Computed values

formula; symmetry; method; result
Au3MgSc2; P4/mmm, no. 123; r2SCAN; "Sc 3d partial density of states at the Fermi level per eV per Sc atom 0.91; Au 5d partial density of states at the Fermi level per eV per Au atom 0.092"
Cl8Np2V; C2/m, no. 12; r²SCAN+U+rVV10; "energy above the convex hull 51 meV atom⁻¹; D_calc 4.84 g/cm3; formation energy per atom including spin-orbit coupling -2.130 eV/atom"
Fe2KS2; I4/mmm, no. 139; r2SCAN; formation enthalpy -0.82 eV/atom
Pb(OH)Cl; Pnma; r²SCAN shifted to the HSE06 gap; "direct absorption onset at α = 1 μm⁻¹ 4.52 eV; computed absorption edge offset above Eg 0.08 eV; direct absorption onset at α = 10 μm⁻¹ 5.09 eV; α_dir(589 nm) 0.00 per μm; ideal solar conversion efficiency of a 0.5 micron thick PV cell without phonon-assisted absorption 0.0 %"
cuspidine-type F2O7Si2Sr4; -; r²SCAN shifted to the HSE06 gap; "direct absorption onset at α = 1 μm⁻¹ 6.73 eV; computed absorption edge offset above Eg 0.64 eV; direct absorption onset at α = 10 μm⁻¹ 7.55 eV; α_dir(589 nm) 0.00 per μm; ideal solar conversion efficiency of a 0.5 micron thick PV cell without phonon-assisted absorption 0.0 %"
Si3Y3Zn; Imm2, no. 44; r2SCAN; "(ρλ)_max (worst transport axis) 34.2 ×10⁻¹⁶ Ω m²; spin polarization of the current 17 %"
CaTi4(AsO4)6; R-3; r2SCAN; "electric field gradient (EFG) Vzz at calcium nuclei -5.44 ×10²¹ V/m²; asymmetry parameter η of the Ca EFG tensor 0.00; magnitude of the Ca quadrupole coupling constant 5.37 MHz; frequency of the uppermost Ca NQR line 1.15 MHz; electric field gradient (EFG) Vzz at arsenic nuclei -2.60 ×10²¹ V/m²; asymmetry parameter η of the As EFG tensor 1"
Rh6RuTi; P4/mmm, no. 123; r2SCAN; "Ti 3d partial density of states at the Fermi level per eV per Ti atom 0.47; Ru 4d partial density of states at the Fermi level per eV per Ru atom 1.21; Rh 4d partial density of states at the Fermi level per eV per Rh atom 0.73"
Ba5Ga2Sb; I4/mcm, no. 140; r2SCAN; "(ρλ)_max (worst transport axis) 151 ×10⁻¹⁶ Ω m²; spin polarization of the current 4 %"
C8H7CuF3N4O4S; Cc, no. 9; r²SCAN+rVV10; "mean atoms-in-molecules (AIM) basin volume for Cu 10.9 Å3; mean atoms-in-molecules (AIM) basin volume for C 8.8 Å3; mean atoms-in-molecules (AIM) basin volume for O 17.1 Å3; mean atoms-in-molecules (AIM) basin volume for N 12.2 Å3; mean atoms-in-molecules (AIM) basin volume for H 5.0 Å3; mean atoms-in-molecules (AIM) basin volume for S 4.9 Å3"
C9H10N2S; P-1, no. 2; r²SCAN with spin–orbit coupling; "spin splitting of the valence band 0.00 meV; spin-splitting parameter α of the valence band 0.00 eV Å; spin-splitting energy ΔE (CB) 0.00 meV; linear spin-splitting coefficient of the conduction band 0.00 eV Å"
CsNaHfBr6; P-31c; r²SCAN+rVV10 shifted to the HSE06 gap; "direct absorption onset at α = 1 μm⁻¹ 4.75 eV; computed absorption edge offset above Eg 0.03 eV; direct absorption onset at α = 10 μm⁻¹ 4.84 eV; α_dir(589 nm) 0.00 per μm; ideal solar conversion efficiency of a 0.5 micron thick PV cell without phonon-assisted absorption 0.0 %"